Task: estimate the RPBE result for Y9Sc2InN12 (space group No. 12) (uniaxial strain ε = +3% along [001]) (remark: doubtful).
Answer: electron effective mass 0.27 m_e

Q: What does TPSS give for thortveitite-type indium germanate (uniaxial strain ε = +1% along [010])?
A: The electron effective mass is 0.24 m_e.

Task: estimate the DFT-LDA result for h-boron nitride (space group No. 194) (uniaxial strain ε = -1% along [11-20]).
Answer: electron effective mass 0.52 m_e

Q: What does GLLB-SC give for Ta3NbN4O4 (space group No. 8) ((100) biaxial strain, ε = -3%)?
A: The electron effective mass is 0.79 m_e.